First-principles data

The (110) surface of LaZn4 (Cmcm) (15.9 Å film) was studied in HISS, where its theoretical electronic band gap equals 0.00 eV. Within HSE06 hybrid DFT, Rb2PbSn2Se4 (C2/m, No. 12) is found to have a theoretical electronic band gap of 1.13 eV. K2HfH2F4 (Amm2, No. 38) was studied in evGW@r2SCAN, where its theoretical electronic band gap equals 7.46 eV. Within HSE06 hybrid DFT, Ca2Zn2PS2Cl (Imm2) is found to have a theoretical electronic band gap of 1.58 eV. Within GGA-PBEsol, FeCoPt (Cmcm, No. 63) is found to have a theoretical electronic band gap of 0.00 eV. Within BLYP, Hf2Al (I4/mcm, No. 140) is found to have a theoretical electronic band gap of 0.00 eV. YInV2O8 (I-4m2, No. 119) was studied in HISS, where its theoretical electronic band gap equals 5.05 eV. Within TM, a 2D sheet of Sn2S3Te (Pmc21, No. 26) (2 layers) is found to have a theoretical electronic band gap of 0.00 eV.